Computed values

r²SCAN gives Hg_Zn in YHfZn2 (No. 123) (1 in every 16 substituted) an electronic density of states near the Fermi level (within about 0.4 eV) of 0.619 states/eV per atom. PBEsol+DMFT gives CaV2O5 (No. 59) (remark: not the ground state) a maximum long-time d-shell magnetic moment in the paramagnetic phase of 1.000 Bohr magnetons and a largest instantaneous d-shell magnetic moment of 1.579 Bohr magnetons. GGA-PBEsol gives FrPbBi (No. 44) a VRH shear modulus G of 6.72 GPa, a modulus of elasticity (Hill average) of 16.99 GPa, a Poisson's ratio (Voigt–Reuss–Hill average) of 0.264, a polycrystalline P-wave velocity of 1.559 km/s, a polycrystalline shear wave velocity of 0.883 km/s and a θD from elastic constants of 84.74 K. WC predicts that the NbAu2 (10-10) surface (No. 191) (film thickness 12.0 Å) (remark: doubtful: it includes the strain energy of another functional's geometry) has a surface energy of 2.20 J/m². GGA-PBEsol predicts that the YCuS2 (11-20) surface (No. 156) (film thickness 7.7 Å) has a surface energy of 0.74 J/m². SevenNet-0 (machine-learned potential) predicts that Pt7Ni4 (No. 2) (remark: without LO-TO splitting) has a highest-frequency Γ mode without LO–TO splitting of 197 cm^-1. rVV10 gives a nanosheet of ordered Sb2S1.5Te1.5 (No. 10) (1-layer-thick film) an ionization energy of 5.23 eV. r²SCAN predicts that Si_Ga (9-fold site) in Nb5Ga4 (No. 193) (1 in every 16 substituted) has a substitution energy E_sub of -0.61 eV. PET-OMat-S (machine-learned potential) predicts that the Pd2Ag5 (001) surface (No. 15) (film thickness 7.3 Å) has a surface energy of 1.09 J/m². rVV10 gives a slab model of the (0001) surface of RhPd (film thickness ca. 9 Å, {0001} surface in the underlying hexagonal setting, Au substitution at the outermost Pd positions) an electronic density of states near the Fermi level (within about 0.2 eV) of 1.222 states/eV per atom. r2SCAN+rVV10 gives a nanosheet of TiZrTaSe6 (No. 146) (2-layer) a workfunction of 5.18 eV. GGA-PBEsol gives the ordered In0.5Ga0.5P0.25Sb0.75 (11-20) surface (No. 166) (film thickness 9.9 Å) a workfunction of 4.36 eV.